Simulation summary

formula, space group, theory, ΔH_f [eV atom⁻¹]
Y₃O₃Se, R3̄, DFT-r2SCAN, -3.33
Ta2NbW5, I4/mmm, DFT-r2SCAN, -0.09